Simulation summary

Q: What does PBEsol+D3(BJ) give for In3GaSe3S [Cm] (at 6 GPa)?
A: The volume is 23.4 Å³/atom.

Task: estimate the AM05 result for Sr4PBiO [I4mm].
Answer: effective mass of electrons 0.23 m_e

Task: estimate the r2SCAN+D3(BJ) result for HfZrTiS6 [Cm] (+2.4% uniaxial strain along [010]).
Answer: longest Zr–neighbour distance in the first coordination sphere 2.579 angstrom and mean ε_trans -0.441 %

Task: estimate the PET-OMat-S (machine-learned potential) result for K2CaZnSTe2 [Cm].
Answer: formation energy -1.13 eV per atom

Task: estimate the HSE06 result for GaBAs2 [#115] (3 GPa).
Answer: calculated E_gap 1.15 eV

Task: estimate the r2SCAN result for Ta3Mo [#65].
Answer: lattice constant a 6.570 angstrom, b lattice parameter 13.02 angstrom, c lattice constant 3.243 angstrom, D_calc 15.29 g/cm³ and average distance from each atom to its closest neighbor 2.811 angstrom

Q: What does HSE06 give for VW2S4 [C2/m]?
A: The net spin moment is 0.43 μB/atom.

Q: What does HSE06 give for LuScB2O6 [#148] (-0.5% strain applied along the [0001] axis)?
A: The mean ε_trans is 0.121 %.

Task: estimate the AM05 result for CdScS2 [#166].
Answer: volume 19.5 Å³/atom

Task: estimate the PET-OMat-S (machine-learned potential) result for Hf2TiSb [#123].
Answer: volume 20.7 Å³/atom

Task: estimate the mBJ result for CuAl2BiSe2 [#119].
Answer: directionally averaged hole effective mass (harmonic mean) 0.241 m_e

Task: estimate the HSE06 result for Na2Hf2O5 [#12] (+1.5% strain applied along the [100] axis).
Answer: calculated Eg^dir 5.057 eV